Calculated properties

anatase TiO2 (001) (bulk I41/amd, free-standing slab, 6 cation layers), 2×2 cell, with 3 × (O replaced by 2 F) on each face per 57 Å² cell / r²SCAN+rVV10 (remark: not checked against measurements) / mean cation q_Bader (cation layer 1 from the surface, two-face average) 2.41 e / mean cation q_Bader (cation layer 2 from the surface, two-face average) 2.36 e / mean cation q_Bader (cation layer 3 from the surface, two-face average) 2.36 e
polar o-phase (Pca21) ZrO2 (010) film with 6 layers of metal ions and vacuum on both sides, polar axis ∥ c, adsorbate-free / r²SCAN+rVV10 (remark: not checked against measurements) / mean cation q_Bader (cation layer 1 from the surface, two-face average) 2.58 e / mean cation q_Bader (cation layer 2 from the surface, two-face average) 2.67 e / mean cation q_Bader (cation layer 3 from the surface, two-face average) 2.68 e